Computed values

With HSE06, we obtain for Fe4SiGe3 (R3, no. 146) (remark: doubtful: it includes the strain energy of another functional's geometry) a FeSi–FeGe mixing energy (P213 endmembers as reference) of 26.95 meV/atom.
With HSE06, we obtain for Fe2SiGe (P21) (remark: doubtful: it includes the strain energy of another functional's geometry) a FeSi–FeGe mixing energy (P213 endmembers as reference) of 36.87 meV/atom.